Computed values

- BaInP [P4/nmm]: HSE density of states within about 0.4 eV of the Fermi energy 0.192 states/eV per atom
- HfMo2O8, neutral vacancy on the Mo sublattice (VMo) in a sheet, 33-atom cell: SCAN (remark: doubtful) IP 8.23 eV
- AgBC4N4 [P-43m]: M06-SX theoretical largest Eg near the Fermi energy 6.664 eV, theoretical HOMO-LUMO energy gap ΔEHL 6.664 eV
- SrLa5Au6 [No. 65]: r2SCAN+SOC density of states within about 0.4 eV of the Fermi energy 0.748 states/eV per atom
- MgZnCdSe2Te [No. 36]: LDA mean atomic volume 26.5 Å³ per atom
- YC3O6H3 [No. 160], neutral vacancy on the C sublattice (VC), 26-atom cell: PBEsol+SOC net magnetic moment of the simulation cell (spin only) 2 μ_B, maximum spin magnetic moment on a single atom 1.048 μ_B, magnitude of the largest atomic orbital magnetic moment 0.002 μ_B
- YB6 [No. 221]: GGA-PBEsol lattice constant a 4.075 Å; vs measured: a = 4.08 Å (CaB6 type)
- Hf2Co2In, (100) film, about 7 Å thick (on the ordered crystal's own axes), with Ir for the outermost Co: HSEsol density of states within about 0.2 eV of the Fermi energy 0.521 states/eV per atom
- MgPb2S2Se [No. 156], Cl dopant on a Se site (ClSe), 1 in 4: r2SCAN+rVV10 (remark: doubtful) net magnetic moment of the simulation cell (spin only) 0.221 μ_B, maximum spin magnetic moment on a single atom 0.012 μ_B
- Hf4InC2Sb [No. 187]: r2SCAN+SOC density of states within about 0.2 eV of the Fermi energy 0.334 states/eV per atom
- CdZn2STe2 [No. 119], (100) face, 6.3 Å film: PET-OMAD-S (machine-learned potential) surface energy σ 0.31 J/m2
- MgIn2 [No. 8], (010) face, 5.0 Å film: HSEsol (remark: doubtful: it includes the strain energy of another functional's geometry) surface energy σ 0.59 J/m2
- SrCuSF [No. 129], As dopant on a S site (AsS), 1 in 8: WC (remark: doubtful: it includes the strain energy of another functional's geometry) substitutional energy 1.86 eV
- In2CrMnO6 [No. 1], neutral vacancy on the O sublattice (VO) (site 1 of 6), 30-atom cell: HSE average outward relaxation of the first-neighbor shell around the defect -0.005 Å, largest displacement magnitude among host-lattice atoms 0.299 Å
- In3GaAl2N6 [R3], B substituting for Ga, 1 in 4: r2SCAN+rVV10 (remark: doubtful: it includes the strain energy of another functional's geometry) substitutional energy 1.74 eV
- ordered InP0.5Sb0.5, (110) film, about 9 Å thick: HSE theoretical lowest direct bandgap 1.680 eV
- KIrSe2 [No. 166]: MACE-MPA-0 (machine-learned potential) mean atomic volume 23.4 Å³ per atom
- Cd2OS [No. 122], (110) face, 3.9 Å film: LDA IP 5.98 eV
- Sr2SbSnAs [No. 2], neutral vacancy on the Sn sublattice (VSn), 30-atom cell, from the pure elements: HSE (remark: doubtful: it includes the strain energy of another functional's geometry) E_form 1.20 eV
- HfZr2MoC4 [No. 2], N dopant on a C site (NC) (next to 2 Hf, 1 Mo and 3 Zr), 1 in 16: r²SCAN density of states within about 0.4 eV of the Fermi energy 0.315 states/eV per atom
- VPd2Cu [No. 123], (110) face, 3.8 Å film: PBEsol+SOC magnetization M 0.54 μB per atom
- BaZnP, (010) film, about 12 Å thick (on the ordered crystal's own axes), with Cu for the outermost Zn: r²SCAN CBM depth below vacuum 2.03 eV
- HgTl4S2 [No. 2], (100) face, 3.9 Å film: vdW-DF-C09 IP 4.27 eV
- Sc2Ti2CBi2 [No. 139], (001) face, 22.3 Å film: GGA-PBEsol theoretical Eg 0.00 eV